RbTiSe2S in P-1, triclinic by r2SCAN+rVV10 shifted to the HSE06 gap → refractive index in the long-wavelength limit 2.66, electronic part of the relative permittivity (εel) 7.06, index of refraction at 589 nm 3.36, long-wavelength birefringence 0.621, Δn at 589 nm 1.679, optical absorption edge at 1 μm⁻¹ (direct transitions only) 1.78 eV
BiGa2S4 in P4/nnc, tetragonal by r2SCAN → energy offset between the first and second valence bands 0.00 eV
C10H14Br2ClN in P-1, triclinic by r2SCAN+rVV10 → effective electron mass in the a direction 1.7 m_0, effective electron mass along b* 21 m_0
Li2ScIO6 in R3, rhombohedral by r2SCAN → first-neighbor distance r(I–O) 1.87 Å, first-neighbor distance r(Li–O) 1.98 Å, first-neighbor distance r(Sc–O) 2.06 Å
Na2IrH5 in Pnma by r2SCAN shifted to the HSE06 gap + SOC → optical absorption edge at 1 μm⁻¹ (direct transitions only) 3.88 eV, theoretical energy difference ΔE (absorption onset minus band gap) 0.11 eV, optical absorption edge at 10 μm⁻¹ (direct transitions only) 4.70 eV, 589 nm absorption coefficient due to k-conserving transitions 0.00 per μm, ideal PCE at 0.5 μm absorber thickness (direct transitions only) 0.1 %
CaBiGaO4 in Cmcm by r2SCAN + SOC → spin splitting of the valence band 0.00 meV, spin-splitting coefficient αVB 0.00 eV Å, conduction band spin-splitting energy 0.00 meV, SOC-induced spin-splitting parameter α (conduction band) 0.00 eV Å
MnCoNiIn in F-43m, cubic by r2SCAN → on-site magnetic moment m_Mn 3.62 Bohr magnetons, on-site magnetic moment m_Co 1.42 Bohr magnetons, on-site magnetic moment m_Ni 0.48 Bohr magnetons, on-site magnetic moment m_In -0.06 Bohr magnetons
SrMg2CrN4 in Pmn21, orthorhombic by HSE06 → theoretical energy band gap 2.73 eV
La2GeTe in R-3m, rhombohedral by r2SCAN+rVV10 → DOS at the Fermi level (SOC included) 0.10 per eV per atom
Nb2VRu in P4/mmm, tetragonal by r2SCAN → formation energy per atom -0.25 eV atom⁻¹
Cs3Rb2KH6 in C2/m, monoclinic by r2SCAN+rVV10 → energy above hull (E_hull) 13 meV per atom, atomization energy per atom 1.86 eV atom⁻¹, ρ_calc 3.06 g/cm^3
PuH2Br in R-3m by r2SCAN+rVV10 → density of states effective mass for electrons 17 m_0, effective conduction band density of states (300 K) 1.7e+21 cm^-3, energy difference from the first conduction band to the next with the same spin 0.00 eV, effective mass (holes) 48 m_0, m*_DOS,h 28 m_0, hole effective density of states (Nv) at room temperature 3.7e+21 cm^-3
NaGd(SO4)2 in P21/m by r2SCAN shifted to the HSE06 gap → refractive index in the long-wavelength limit 1.59, electronic part of the relative permittivity (εel) 2.51, index of refraction at 589 nm 1.59, long-wavelength birefringence 0.048, Δn at 589 nm 0.050, V-number 96
PrHBrCl in R3m, rhombohedral by r2SCAN+rVV10 → first-neighbor distance r(Pr–H) 2.30 Å, first-neighbor distance r(Pr–Cl) 2.90 Å, first-neighbor distance r(H–Br) 3.02 Å
Ni5Pt6P in Immm, orthorhombic by r2SCAN → magnetic moment per atom 0.48 Bohr magnetons per atom
Tl2Pa3Se8 in C2/m, monoclinic by r2SCAN+rVV10 → net magnetization 0.027 T